Calculated properties

formula, symmetry, system, theory, remark, result
wurtzite AlN, P63mc, "B on Al's site next to Ga on Al's site, charge +1, C1 symmetry, local vibrational mode: the 2nd highest of 2", HSE06 at r2SCAN's lattice, -, harmonic frequency ω 984 cm⁻¹
amorphous phase of In-Ga-Zn-O with 1:3:2 cation stoichiometry, -, "In atom (bonded to 4 O; to 5 O without the defect; 2.63 Å from the defect) at interstitial H (charge -1; as a hydroxyl; nearest metals Ga at 2.4 Å, Zn at 2.5 Å, In at 2.6 Å, Zn at 2.8 Å and Zn at 2.8 Å)", HSE06 on r2SCAN geometries, "such values missed their lab check, which had only other elements; a learned potential made the glass; metals trap two of the electrons, and in HSE06 such forms are almost never as stable as charge +1", nuclear quadrupole interaction constant C_Q(¹¹⁵In) -274 MHz
"aqueous GaF2(H2O)-OGa(OH)2(H2O) + HF reaction (Ga–O cleavage, Ga2O3 cluster model)", -, "3 additional explicit H₂O, etchant at 1 mol L⁻¹, path starting with binding of the new group at the metal center", LC-ωPBE-D3(BJ)/SMD//B3LYP-D4, "this method missed its lab check; the change with temperature is unreliable; the metal has fewer neighbors than in many solids, so may react far more easily than its film; the metal may hold too few waters; ωB97M-V's barriers on metals are below measured ones; forms with a further bridge, which can be much lower, were left out", base-10 logarithm of the per-bond Eyring rate in s⁻¹ at 80 °C and an etchant concentration of 1 mol L⁻¹ 7.4
o-HfO2, Pca21, "Ta_Hf–Zr_Hf complex, q = 0, S = 1/2, approximately C1 symmetry", r2SCAN on HSE06 geometries, the electron may be partly the host's own, total net spin on hafnium atoms 0.07 electrons; total net spin on oxygen atoms 0.23 electrons; total net spin on tantalum atoms 0.66 electrons; total net spin on zirconium atoms 0.03 electrons
zinc-blende SiGe, F-43m, "Ir on Si's site, an ordered alloy, net spin 1 μB at charge 0 and 0 μB at charge -1", HSE06, the same atoms are lower as another defect; the spin is unsure; such energies were too low in their lab check, "vertical PL energy, conduction band electron captured by the defect at q = 0 0.09 eV; E_opt (vertical), electron photoionization to the conduction band from charge -1 0.46 eV; classical (Franck-Condon) emission energy for radiative hole capture at charge -1 0.63 eV; vertical optical transition energy for hole ionization at q = 0 1.00 eV"
cubic ZrC, Fm-3m, "Rh impurity, Δμ_i ≤ 0 and vacancy E_f ≥ 0 as the only bounds on the rich limits, no limits from other compounds", optB86b-vdW on r2SCAN geometries, the same calculation in r2SCAN missed its lab check, "equilibrium activation energy for diffusion by the C vacancy mechanism, relative to its most stable site (Zr-rich limit) 2.39 eV; activation energy for C-vacancy-mediated diffusion at equilibrium under C-rich conditions, referenced to the most stable site 5.44 eV"
β-Ga2O3, C2/m, "point defect Se_O, 4-fold Ga-coordinated O site, mean distance 2.01 Å, total magnetic moment 1 μB for q = +5 and 0 μB for q = +4", HSE06, "it has rearranged away from the named sites; one charge is never the lowest (negative U); an unsure charge correction; the host also self-traps holes; such barriers missed their lab check, and real ones can be far lower", "E_b,p (classical, CC diagram, q = +4 before capture) 0.10 eV; hole capture barrier from Marcus theory (initial charge state +4) 0.11 eV"
a-Si3N4 with 4.3 NH2/nm² and 4.3 NH/nm², -, "etch step (*N)SiF3 + HCl(g) → *NH + SiClF3(g) (HCl breaking the last Si-N back bond; once the site has reacted with 2 HF; the site also has a dative bond to *NH2), initial coordination shell of Si: three F at 1.61, 1.61 and 1.63 Å, two N at 1.73 and 2.15 Å, rupture of the 1.73 Å bond, supercell area 1.16 nm²", r2SCAN+rVV10, "its edge-sharing tetrahedra may be unusually reactive; one patch of a glass that a learned potential made; one site of one small amorphous model; the surface is metastable, as it has a lower form", newly formed N–H bond distance in the product state 1.02 angstrom